r²SCAN gives MgSr₅O₆ (C2/m) (+3% (100) biaxial strain) (remark: doubtful: two programs disagree under PBEsol) an E_strained − E_unstrained of 16.60 meV/atom. optB86b-vdW+U gives scheelite-type MoCaO₄ (I4₁/a) (-2% (001) biaxial strain) an E_strained − E_unstrained of 6.616 meV/atom and a mean in-plane stress σ∥ (positive = tensile) of -3.965 GPa. MACE-MPA-0 (machine-learned potential) gives SnB₂TiO₆ (R3̄) (-0.8% (112̄0) biaxial strain) an E_strained − E_unstrained of 0.936 meV/atom and a mean in-plane stress σ∥ (positive = tensile) of -1.650 GPa. rVV10 gives Bi₂BaO₄ (C2/m) (+1.2% (100) biaxial strain) an E_strained − E_unstrained of 1.227 meV/atom and a mean in-plane stress σ∥ (positive = tensile) of 0.823 GPa. GAM predicts that MgO₂ (Pa3̄) ((001) biaxial strain, ε∥ = -4.5%, ε⊥ = 0) has an E_strained − E_unstrained of 44.87 meV/atom and a mean in-plane stress σ∥ (positive = tensile) of -17.60 GPa. LDA predicts that MgZnO2 (R3m) (+1.2% biaxial strain in the (10-10) plane) has an E_strained − E_unstrained of 1.915 meV/atom and a mean in-plane stress σ∥ (positive = tensile) of 2.222 GPa. HSE06 gives ordered Sn₀.₂₅Ge₀.₇₅S₀.₅Se₀.₅ (R3m) (-0.5% (0001) biaxial strain) (remark: doubtful: it relaxed to a cell whose proportions differ from the given one's by over 8%) an E_strained − E_unstrained of 0.245 meV/atom and a mean in-plane stress σ∥ (positive = tensile) of -0.324 GPa. B1WC predicts that Si (Ia-3) (-1.6% biaxial strain in the (001) plane) has an E_strained − E_unstrained of 6.779 meV/atom and a mean in-plane stress σ∥ (positive = tensile) of -3.760 GPa. r²SCAN predicts that AlInZnS₄ (I4̄) ((100) biaxial strain, ε∥ = +3%, ε⊥ = 0) has an E_strained − E_unstrained of 12.28 meV/atom and a mean in-plane stress σ∥ (positive = tensile) of 2.730 GPa. vdW-DF2 predicts that InB₄NAs₄ (R3m) ((101̄0) biaxial strain, ε∥ = +2.4%, ε⊥ = 0) has an E_strained − E_unstrained of 13.60 meV/atom and a mean in-plane stress σ∥ (positive = tensile) of 5.610 GPa. PBEsol gives InNaRb₂I₄ (P2/m) (-1.5% (100) biaxial strain) an E_strained − E_unstrained of 0.906 meV/atom and a mean in-plane stress σ∥ (positive = tensile) of -0.231 GPa. CHGNet 0.3.0 (machine-learned potential) predicts that D022 Pd₃Ta (I4/mmm) (+1.5% (001) biaxial strain) has an E_strained − E_unstrained of 2.245 meV/atom and a mean in-plane stress σ∥ (positive = tensile) of 1.472 GPa.